Simulation summary

hybrid DFT (HSE06) predicts that CaLaY$_{2}$Te$_{4}$ [#65] has a N(E) within ~0.4 eV of E$_{F}$ of 0.452 states/eV per atom. DFT (PBEsol) gives Zn2SbTi3O8 [R-3m] (+2% biaxial strain in the (10-10) plane) a N(E) within ~0.4 eV of E$_{F}$ of 0.358 states/eV per atom, an E$_{strain}$ of 6.697 meV atom⁻¹ and an average in-plane stress (tensile positive) of 4.248 GPa. HISS predicts that Co$_{2}$Pt$_{2}$Ni$_{3}$Al$_{7}$ [#123] has a N(E) within ~0.4 eV of E$_{F}$ of 0.238 states/eV per atom. DFT (r2SCAN) gives Ti3Nb4N7 [R-3m] (at 6 GPa) a N(E) within ~0.4 eV of E$_{F}$ of 0.430 states/eV per atom. r2SCAN+rVV10 gives Ca$_{3}$Ag$_{2}$Sn$_{2}$Sb$_{4}$ [#164] a N(E) within ~0.4 eV of E$_{F}$ of 0.151 states/eV per atom. DFT (LDA) gives MnFe2Si [P4/mmm] (spins parallel) a N(E) within ~0.4 eV of E$_{F}$ of 0.829 states/eV per atom, a spin polarisation near the Fermi level of 72.60 % and a largest on-site spin moment of 2.397 Bohr magnetons. r2SCAN+D3(BJ)-ATM predicts that Ba4BiO6 [R-3c] (-1.2% biaxial strain in the (10-10) plane) has a N(E) within ~0.4 eV of E$_{F}$ of 0.235 states/eV per atom. r2SCAN+D3(BJ) predicts that NbSe$_{2}$ [#194] (+3% [1-100] uniaxial strain, lateral dimensions fixed) has a N(E) within ~0.4 eV of E$_{F}$ of 0.618 states/eV per atom, an E$_{strain}$ of 7.903 meV atom⁻¹ and a σ (uniaxial, tension positive) of 4.065 GPa. vdW-DF-cx gives Ni$_{6}$HfGe$_{4}$ [#187] a N(E) within ~0.4 eV of E$_{F}$ of 0.503 states/eV per atom. DFT (PBEsol) predicts that Ru$_{2}$PdNi$_{3}$GeSi$_{2}$ [#40] has a N(E) within ~0.4 eV of E$_{F}$ of 0.602 states/eV per atom and an E − E(Amm2 order, 67% unlike pairs) of -0.969 meV atom⁻¹. HSEsol predicts that La2Pt8NiPd [P6/mmm] (-1% biaxial strain in the (10-10) plane) has a N(E) within ~0.4 eV of E$_{F}$ of 0.537 states/eV per atom. r2SCAN-L gives Hf$_{4}$TiSe$_{5}$Te$_{5}$ [#156] (uniaxial strain ∥ [1-100]: +1.5%) a N(E) within ~0.4 eV of E$_{F}$ of 0.289 states/eV per atom. DFT (r2SCAN) gives Ge$_{4}$Si$_{5}$C$_{3}$ [#156] (+1.6% equibiaxial strain in (0001)) a N(E) within ~0.4 eV of E$_{F}$ of 0.088 states/eV per atom, an E$_{strain}$ of 5.672 meV atom⁻¹ and an average in-plane stress (tensile positive) of 3.534 GPa. DFT (PBEsol) predicts that Fe7Pt2Ni5 [P4/mmm] has a N(E) within ~0.4 eV of E$_{F}$ of 0.818 states/eV per atom, a spin polarisation near the Fermi level of -40.19 % and a largest on-site spin moment of 2.632 Bohr magnetons. OFR2 predicts that VFe$_{5}$S$_{8}$ [#6] (-2.4% equibiaxial strain in (001)) has a N(E) within ~0.4 eV of E$_{F}$ of 0.700 states/eV per atom. DFT (PBEsol) gives RuCuZn$_{2}$ [#225] a N(E) within ~0.4 eV of E$_{F}$ of 0.447 states/eV per atom. hybrid DFT (HSE06) gives CaFeIrGe$_{2}$ [#22] (ordered F222 structure) a N(E) within ~0.4 eV of E$_{F}$ of 0.280 states/eV per atom, a spin polarisation near the Fermi level of 18.53 % and a largest on-site spin moment of 3.095 Bohr magnetons. DFT (r2SCAN) predicts that Mn$_{23}$C$_{6}$ [#225] (at 3 gigapascals) (remark: doubtful) has a N(E) within ~0.4 eV of E$_{F}$ of 0.756 states/eV per atom, a spin polarisation near the Fermi level of 2.67 % and a largest on-site spin moment of 3.417 Bohr magnetons. DFT (r2SCAN) predicts that YBiS [#129] has a N(E) within ~0.4 eV of E$_{F}$ of 0.074 states/eV per atom and a maximum phonon frequency at Γ (simulation cell) of 290.2 cm^-1. r2SCAN+rVV10 gives ZrNbCAs [#164] (P-3m1-type order, 15% pairs of dissimilar atoms) a N(E) within ~0.4 eV of E$_{F}$ of 0.346 states/eV per atom. DFT (PBEsol) gives Mn$_{2}$IrCo$_{2}$PtAl$_{2}$ [#74] a N(E) within ~0.4 eV of E$_{F}$ of 0.407 states/eV per atom, a spin polarisation near the Fermi level of 59.56 % and a largest on-site spin moment of 3.194 Bohr magnetons. DFT (PBEsol) predicts that Cu$_{6}$Sn$_{5}$ [#15] has a N(E) within ~0.4 eV of E$_{F}$ of 0.330 states/eV per atom. DFT (r2SCAN) predicts that MgVF$_{6}$ [#139] has a N(E) within ~0.4 eV of E$_{F}$ of 0.507 states/eV per atom, a spin polarisation near the Fermi level of 100 % and a largest on-site spin moment of 1.012 Bohr magnetons. HISS+SOC predicts that HfMoZr4N6 [Pm] has a N(E) within ~0.4 eV of E$_{F}$ of 0.251 states/eV per atom.